Simulation summary

At the r2SCAN+rVV10 level, the tetragonal Fe3Co3Ni (110) surface (I4mm, No. 107) (5.2 Å film) (remark: doubtful: it includes the strain energy of another functional's geometry) shows a surface formation energy of 2.8 J m-2.
According to DFT (LDA), a neutral Pb-site vacancy (V_{Pb}) (site 2 of 2) in rhombohedral KNaPb2Br6 (R3, No. 146) (30-atom cell) has a total spin magnetic moment of the cell of 0.000 μB and a maximum local spin moment of 0.000 μB.
According to HSE12s, the orthorhombic Li3BrI2 (100) surface (Imm2, No. 44) (10.9 Å film) has a theoretical minimum direct band gap of 5.479 eV.
According to r2SCAN+D3(BJ)+SOC, trigonal Hf3Ta2NbC6 (P-3m1, No. 164) has a mean density of states in a window of roughly ±0.4 eV centred on E_F of 0.267 states/eV per atom.
According to HSEsol, the tetragonal Hf4InSn (101) surface (P4/mcc, No. 124) (8.6 Å film) has a theoretical band gap E_g of 0.0 eV.
According to vdW-DF2, monoclinic BaAuSbTe3 (P21/m, No. 11) (remark: doubtful: it includes the strain energy of another functional's geometry) has an enthalpy of formation of -0.6 eV per atom.
At the HSE03 level, the tetragonal La4PdNi (101) surface (P4/mcc, No. 124) (9.5 Å film) shows a mean density of states in a window of roughly ±0.2 eV centred on E_F of 1.032 states/eV per atom.
According to r2SCAN+SOC, a neutral O vacancy in TlSbO3 (R-3) (30-atom cell) has a theoretical widest band gap in the vicinity of the Fermi level of 1.726 eV and a theoretical energy separation between the highest filled and lowest empty states of 1.726 eV.
At the DFT-r2SCAN level, a neutral Os-on-Sb antisite in NbOsSb (F-43m) (24-atom cell, from the pure elements) shows an E_form of 3.7 eV.
According to DFT-PBEsol, a neutral Si-site vacancy (V_{Si}) (next to 2 Hf, 2 Si and 5 Ti) in orthorhombic ordered Hf0.25Ti0.75Si (Pmc21, No. 26) (32-atom cell) has a mean density of states in a window of roughly ±0.4 eV centred on E_F of 0.528 states/eV per atom.
At the DFT-r2SCAN level, the tetragonal ZrTa2Si2 (101) surface (P4/mbm, No. 127) (9.3 Å film) shows a mean density of states in a window of roughly ±0.2 eV centred on E_F of 0.553 states/eV per atom.
According to r2SCAN-L, W3Sn (Pm-3n) has a cell volume per atom of 17 Å³/atom.
At the DFT-HSE06 level, the (001) surface of Co8Al (I4/mmm) (3.5 Å film) (remark: doubtful: the cells may be in different spin or electronic states, so their differences needn't come from the stated change) shows a magnetization M of 1.7 μ_B/atom.
According to r2SCAN+SOC, the (101) surface of Ti4CuBi2 (I4/mcm) (10.9 Å film) (remark: doubtful: it includes the strain energy of another functional's geometry) has a surface formation energy of 1.4 J m-2.
At the DFT-r2SCAN level, orthorhombic Sn7Ge2Si5 (Imm2, No. 44) shows an a of 4.230 angstrom, a length of lattice vector b of 4.261 angstrom and a unit-cell edge length c of 42.63 angstrom.
According to rMS-RPBEl, tetragonal Mg2ZnCdS3Se (P4/mmm, No. 123) has a mean density of states in a window of roughly ±0.4 eV centred on E_F of 0.074 states/eV per atom.
At the WC level, a neutral Cu interstitial in In3Al5P6Sb2 (Cm) (48-atom cell) (remark: doubtful: a label or description may not fit the structure that was computed) shows a mean density of states in a window of roughly ±0.4 eV centred on E_F of 0.078 states/eV per atom.
At the MACE-MPA-0 (machine-learned potential) level, orthorhombic Ga3Al2B3P8 (P222, No. 16) shows a Hill shear modulus of 43.46 GPa, a Hill-averaged Young's modulus of 111.5 GPa, a Poisson's ratio from the Hill-averaged bulk and shear moduli of 0.282, a Vickers hardness (empirical model) of 6.563 GPa, an isotropic aggregate V_P of 6.588 km/s and a S-wave velocity of the polycrystalline material of 3.627 km/s.
According to r2SCAN+D3(BJ), orthorhombic HfNAt (Pmmn, No. 59) has an enthalpy of formation of -1.7 eV per atom.
According to DFT-PBEsol, the (100) surface of TaMoSi (Pnma) (13.6 Å film) has a workfunction of 3.7 eV.
According to DFT-PBEsol, Mn on the Pb site (Mn_{Pb}) (3-fold site) in minium (Pb3O4) (1 in 12) has a substitutional energy of 0.0 eV.
At the r2SCAN+D3(BJ)-ATM level, the tetragonal SrMgZnGa2 (100) surface (I-4m2, No. 119) (6.5 Å film) shows a mean density of states in a window of roughly ±0.2 eV centred on E_F of 0.579 states/eV per atom.
According to r2SCAN+rVV10, an isolated sheet of InCrS3 has an IP of 6.6 eV.
According to DFT-PBEsol, a (001) film of Ti2MoGe2Si4 (about 13 Å thick (on the ordered crystal's own axes)) has a mean density of states in a window of roughly ±0.2 eV centred on E_F of 0.656 states/eV per atom.